DFT results

4-atom Mn cluster on CH<sub>3</sub>-terminated Si(111), with one CH<sub>3</sub> per top-layer Si atom, lowest form found, unreacted with the surface by HSE06+D3(BJ)//r2SCAN+rVV10 (remark: the same calculation in r2SCAN+rVV10 missed its lab check; includes a change of depth between the clusters; another search's cluster is lower in this method; rests on an intact structure that is metastable against reacting with the surface) => fragmentation energy, N → 2 + 2 atoms, both fragments adsorbed 2.96 eV
Ni_4 on β-Si<sub>3</sub>N<sub>4</sub>(10-10) (4.5 NH<sub>2</sub> nm⁻² and 4.5 NH nm⁻²), lowest form found, unreacted with the surface by r2SCAN+rVV10 (remark: this method missed its lab check; an atom lies within the surface; rests on an intact structure that is metastable against reacting with the surface) => fragmentation energy, N → 2 + 2 atoms, both fragments adsorbed 2.06 eV